C2_ads → 2 C_ads on TiN(100) (N/Ti-term.)
functional: harmonic transition-state theory on rev-vdW-DF2
remark: this method missed its lab check on barriers
log10 of the forward rate constant in s⁻¹ (200 °C): -3.1
log10 of the forward rate constant in s⁻¹ (300 °C): -0.3
log10 of the forward rate constant in s⁻¹ (400 °C): 1.6
log10 of the backward rate constant in s⁻¹ (300 °C, per site at unit coverages): 8.0

formation of CH3CH(CH3)CH3* and Al* from Al(CH3CH(CH2)CH3)* and H* on the Al/Co-terminated (110) surface of CoAl
functional: harmonic transition-state theory on rev-vdW-DF2
remark: this method missed its lab check on barriers
log10 of the forward rate constant in s⁻¹ (200 °C, per site at unit coverages): -7.1
log10 of the forward rate constant in s⁻¹ (300 °C, per site at unit coverages): -3.6
log10 of the forward rate constant in s⁻¹ (400 °C, per site at unit coverages): -1.2
log10 of the backward rate constant in s⁻¹ (300 °C, per site at unit coverages): 3.4

CH2CHCH* → CHCHCH* + H* on Rh(211)
functional: harmonic transition-state theory on optB88-vdW//rev-vdW-DF2
remark: the same calculation in rev-vdW-DF2 missed its lab check on barriers
log10 of the forward rate constant in s⁻¹ (200 °C): 8.3
log10 of the forward rate constant in s⁻¹ (300 °C): 9.2
log10 of the forward rate constant in s⁻¹ (400 °C): 9.7
log10 of the backward rate constant in s⁻¹ (300 °C, per site at unit coverages): 6.3

the reaction CH3N* → CH3* + N* on Si-terminated C49-TiSi2(021) (axes a < c < b)
functional: harmonic transition-state theory on RPBE//rev-vdW-DF2
log10 of the forward rate constant in s⁻¹ (200 °C): -3.6
log10 of the forward rate constant in s⁻¹ (300 °C): -0.5
log10 of the forward rate constant in s⁻¹ (400 °C): 1.8
log10 of the backward rate constant in s⁻¹ (300 °C, per site at unit coverages): -7.3

dissociation of adsorbed CHC into adsorbed C2 and H on the Hf/N-terminated HfN(100) surface
functional: harmonic transition-state theory on rev-vdW-DF2
remark: this method missed its lab check on barriers; the program warned about an electronic state
log10 of the forward rate constant in s⁻¹ (200 °C): -2.0
log10 of the forward rate constant in s⁻¹ (300 °C): 0.6
log10 of the forward rate constant in s⁻¹ (400 °C): 2.5
log10 of the backward rate constant in s⁻¹ (300 °C, per site at unit coverages): 3.2

dissociation of adsorbed AlHCl2 into adsorbed AlHCl and Cl on the Al/Sc-terminated Al3Sc(111) surface
functional: harmonic transition-state theory on optB88-vdW//rev-vdW-DF2
remark: the same calculation in rev-vdW-DF2 missed its lab check on barriers
log10 of the forward rate constant in s⁻¹ (200 °C): 11.7
log10 of the forward rate constant in s⁻¹ (300 °C): 11.8
log10 of the forward rate constant in s⁻¹ (400 °C): 11.9
log10 of the backward rate constant in s⁻¹ (300 °C, per site at unit coverages): 9.1
log10 of the reaction probability per collision from the gas (300 °C): 0.0

the reaction NbBr* + H* → Nb* + HBr* on Si-terminated NbSi2(10-12)
functional: harmonic transition-state theory on rev-vdW-DF2
remark: this method missed its lab check on barriers; only an estimate, as no saddle converged
log10 of the forward rate constant in s⁻¹ (200 °C, per site at unit coverages): -12.8
log10 of the forward rate constant in s⁻¹ (300 °C, per site at unit coverages): -8.1
log10 of the forward rate constant in s⁻¹ (400 °C, per site at unit coverages): -4.8

IrHF5* → IrF5* + H* on Ir(111)
functional: harmonic transition-state theory on RPBE//rev-vdW-DF2
log10 of the forward rate constant in s⁻¹ (200 °C): 12.2
log10 of the forward rate constant in s⁻¹ (300 °C): 12.5
log10 of the forward rate constant in s⁻¹ (400 °C): 12.7
log10 of the backward rate constant in s⁻¹ (300 °C, per site at unit coverages): 9.6